DFT-r2SCAN run on CaAl2Sb2O7 (R32) finished: Ca phonon band center = 186 1/cm, Al phonon band center = 481 1/cm, Sb phonon band center = 167 1/cm, O phonon band center = 450 1/cm
DFT-r2SCAN run on LiSmP4O12 (C2/c), at 300 K finished: phonon thermal conductivity in the a direction inside one 100 nm grain = 2.3 W/m·K, lattice thermal conductivity along the b axis within a single 100 nm grain = 2.4 W/m·K, intragranular κ_lat along the c axis (grain size 100 nm) = 2.0 W/m·K
PBEsol + SOC run on MoIr3 (P6_3/mmc) finished: electron–phonon coupling constant λ = 0.37, relative contribution of the three lowest phonon branches to λ = 11 %, superconducting transition temperature = 0.18 K, superconducting Tc from anisotropic theory = 0.19 K, McMillan T_c = 0.20 K, Tc (Allen-Dynes) = 0.20 K
DFT-r2SCAN run on BaZnO2 (P3_121) (remark: signs depend on the cell's orientation) finished: lattice contribution to the linear electro-optic coefficient r11 = -2.89 pm/V, lattice contribution to the linear electro-optic coefficient r41 = -0.11 pm/V
DFT-r2SCAN run on KTl(CN)4 (I4_1/a) finished: F_vib(50 K) = 84 meV/atom, F_vib(100 K) = 79 meV/atom, F_vib(200 K) = 61 meV/atom, F_vib(298 K) = 33 meV/atom, F_vib(600 K) = -88 meV/atom, F_vib(1000 K) = -301 meV/atom
r²SCAN + SOC run on Ca5Ta4O15 (P-3c1), p-type conduction (remark: The holes are so heavy that they may hop rather than move in bands, which the calculation assumes) finished: thermoelectric power (TEP) at 600 K with doping of 1e+18 per cubic centimetre = 848 μV K⁻¹, thermoelectric power (TEP) at 600 K with doping of 1e+19 per cubic centimetre = 650 μV K⁻¹, thermoelectric power (TEP) at 600 K with doping of 1e+20 per cubic centimetre = 452 μV K⁻¹, thermoelectric power (TEP) at 600 K with doping of 1e+21 per cubic centimetre = 254 μV K⁻¹
DFT-r2SCAN run on BaCuSi2P3 (P2_1/m) finished: max. polar LO freq. = 503 1/cm
HSE06 + SOC run on Pb2HgO2Cl2 (C2/m), CB electrons finished: thermoelectric power (TEP) at 600 K with doping of 1e+18 per cubic centimetre = -539 μV K⁻¹, thermoelectric power (TEP) at 600 K with doping of 1e+19 per cubic centimetre = -345 μV K⁻¹, thermoelectric power (TEP) at 600 K with doping of 1e+20 per cubic centimetre = -181 μV K⁻¹, thermoelectric power (TEP) at 600 K with doping of 1e+21 per cubic centimetre = -79 μV K⁻¹